First-principles data

formula; system; functional; remark; result
the reaction CH2CCH* + O* → CHCCH* + OH* on Ru(10-11); -; r²SCAN+rVV10//rev-vdW-DF2; not checked against measurements; reaction energy relative to isolated adsorbed species, without coadsorbate interactions 0.11 eV
Ta₂O₅ (amorphous); reaction Ta-O + H2O → Ta-OH + H-O of one molecule with one Ta-O bond, for one 1.92 Å Ta–O bond selected for low product energy, attacked Ta coordinated by 6 O, leaving O by 2 Ta, Ta–O–Ta angle 143°; PBE0-D3(BJ) on r²SCAN+rVV10 geometries; "the same calculation in r2SCAN+rVV10 missed its lab check on reaction energies; a learned potential made the glass; other bonds change too; the search is unsure in glasses with a metal; the attacked bond doesn't fully break"; net reaction energy E_rxn (reference: molecule in vacuum and empty glass matrix, negative values favorable) -1.18 eV
CH₃CH(CH₃)NCCHNC(CH₃)CH₃* → CH₃CH(CH₃)NCCH* + CH₃C(CH₃)N* on Co/Si-terminated CoSi(100); -; optB88-vdW//rev-vdW-DF2; not checked against measurements; reaction energy relative to isolated adsorbed species, without coadsorbate interactions -0.16 eV
amorphous MoO3 with 4.1 OH per nm² (a model of molybdenum's native oxide); "reaction O-H* + Ru(tmm)(CO)3 → O-Ru(CO)3(tmm·H)* (Ru(tmm)(CO)3 = tricarbonyl(trimethylenemethane)ruthenium) at a full inhibitor layer of acetic acid (bound by AcOH + OH* → C2H3O2* + H2O; 4.1 per nm²), less one molecule per cell,, 1.46 nm² cell"; rev-vdW-DF2//r²SCAN+rVV10; "not checked against measurements; a structure isn't fully relaxed; one patch of a glass that a learned potential made; the reference layer relaxed to a lower form"; energy change of reaction from isolated reactants to adsorbed products -0.48 eV
bare Si(100), with buckled dimers (p(2×2)); "etch step (*Si)2(*SiI)SiI → the surface without it + SiI2(g) (SiI2 leaving, with its neighbour's I; once the site has reacted with 1 I2), 1.18 nm² cell"; r²SCAN+rVV10; "this method missed its lab check on desorption; for the first to leave a perfect terrace"; "reaction energy including product desorption 5.69 eV; desorption energy of the product molecule 2.92 eV"
hydroxylated α-cristobalite SiO₂(101) with 4.9 single silanols per nm²; "reaction O-MoCl2(OH)2* + H2O → O-MoCl(OH)3* + HCl (co-reactant's ligand exchange; following O-H* + MoCl5 → O-MoCl4* + HCl and then O-MoCl4* + H2O → O-MoCl3(OH)* + HCl and then O-MoCl3(OH)* + H2O → O-MoCl2(OH)2* + HCl; the grafted Mo is bonded to one O of the surface), periodic surface cell, 1.63 nm²"; r²SCAN+rVV10; "not checked against measurements; other bonds change too"; "reaction energy ΔE, separated reactants → separated products 0.22 eV; reaction energy excluding product desorption (separated reactants to adsorbed products) -0.21 eV; desorption energy E_des (gaseous product) 0.44 eV"
the reaction CH3Br* → CH3* + Br* on Mo(321); -; optB88-vdW//rev-vdW-DF2; not checked against measurements; reaction energy relative to isolated adsorbed species, without coadsorbate interactions -2.64 eV
elementary step Ir(cyclo[CCHCHCHCH])(C₂H₄)₂(ads) → Ir(C₂H₄)₂(ads) + cyclo[CCHCHCHCH](ads) on the Ir(111) surface; -; RPBE//rev-vdW-DF2; this method puts whole depositions too far uphill; reaction energy relative to isolated adsorbed species, without coadsorbate interactions 0.51 eV